First-principles data

At the r²SCAN level, Sr2Cu [I4/mcm, #140] (using the Sr2Au cell parameters) shows a resistivity times mean free path, ρλ (along c) of 18.02 10⁻¹⁶ Ω m².
According to r²SCAN, Zr2PdH2 [I4/mmm, #139] has a resistivity times mean free path, ρλ (along c) of 9.182 10⁻¹⁶ Ω m².
At the r²SCAN level, Hf2TiInC [P4/mmm, #123] shows a resistivity times mean free path, ρλ (along c) of 21.47 10⁻¹⁶ Ω m².
At the r²SCAN level, ScZrP [P4/nmm, #129] (using the ScTiP cell parameters) shows a resistivity times mean free path, ρλ (along c) of 19.38 10⁻¹⁶ Ω m².
At the PBEsol level, La3Ge [I4/mmm, #139] (using the La3Sn cell parameters) shows a resistivity times mean free path, ρλ (along c) of 13.17 10⁻¹⁶ Ω m².
According to PBEsol, InGa2AsSb2 [P3m1, #156] (ε_biax = -3.6% in the (0001) plane) has a resistivity times mean free path, ρλ (along c) of 151.5 10⁻¹⁶ Ω m², an energy relative to the unstrained cell of 25.06 meV/atom and a mean in-plane stress, positive in tension of -3.928 GPa.
At the r2SCAN+rVV10 level, NbNi2Al [P4/mmm, #123] shows a resistivity times mean free path, ρλ (along c) of 12.31 10⁻¹⁶ Ω m².
At the PBEsol level, CaPtLi2 [P4/mmm, #123] (using the CaPtAu2 cell parameters) shows a resistivity times mean free path, ρλ (along c) of 9.347 10⁻¹⁶ Ω m².
At the r²SCAN level, BaSrAuGa [R3m, #160] (remark: doubtful) shows a resistivity times mean free path, ρλ (along c) of 41.89 10⁻¹⁶ Ω m².
According to PBEsol, Sr2Cu2InSi [P4mm] (on the lattice of Sr2Ir2InSi) has a resistivity times mean free path, ρλ (along c) of 51.30 10⁻¹⁶ Ω m².
At the r²SCAN level, ZnZr3Ti2 [P4/mmm, #123] (using the MgZr3Ti2 cell parameters) shows a resistivity times mean free path, ρλ (along c) of 27.81 10⁻¹⁶ Ω m².
At the r²SCAN level, IrNiSi4 [R-3m, #166] shows a resistivity times mean free path, ρλ (along c) of 19.48 10⁻¹⁶ Ω m².
According to r²SCAN, Mo3IrPt2 [P4/mmm, #123] has a resistivity times mean free path, ρλ (along c) of 20.00 10⁻¹⁶ Ω m².
At the r²SCAN level, HfGe [P63/mmc, #194] (initially wurtzite) shows a resistivity times mean free path, ρλ (along c) of 34.30 10⁻¹⁶ Ω m² and an energy relative to the Fm-3m structure of 355.7 meV/atom.
According to r²SCAN, SrMgAgSi2 [I-4m2, #119] has a resistivity times mean free path, ρλ (along c) of 23.66 10⁻¹⁶ Ω m².
At the r²SCAN level, Zr2Se [P63/mmc] shows a resistivity times mean free path, ρλ (along c) of 43.41 10⁻¹⁶ Ω m².
At the r²SCAN level, AuPdSn [P4/nmm] shows a resistivity times mean free path, ρλ (along c) of 9.623 10⁻¹⁶ Ω m².
At the r²SCAN level, CaZrSb [P4/nmm] shows a resistivity times mean free path, ρλ (along c) of 902.5 10⁻¹⁶ Ω m².
According to PBEsol, CdNi [R-3m, #166] has a resistivity times mean free path, ρλ (along c) of 9.029 10⁻¹⁶ Ω m².
At the N12 level, BaRuTe [P-6m2, #187] shows a resistivity times mean free path, ρλ (along c) of 202.4 10⁻¹⁶ Ω m².
According to PBEsol, Hf4MoPd [P4/mmm, #123] (using the Ti4MoPd cell parameters) has a resistivity times mean free path, ρλ (along c) of 11.35 10⁻¹⁶ Ω m².
At the r²SCAN level, Ca4ZnIn [P4/mmm, #123] shows a resistivity times mean free path, ρλ (along c) of 15.79 10⁻¹⁶ Ω m².
According to PBEsol, Au2Cu3In [P-62m, #189] has a resistivity times mean free path, ρλ (along c) of 8.012 10⁻¹⁶ Ω m².
At the r²SCAN level, ScHf2Cu3 [P4/mmm, #123] shows a resistivity times mean free path, ρλ (along c) of 11.64 10⁻¹⁶ Ω m².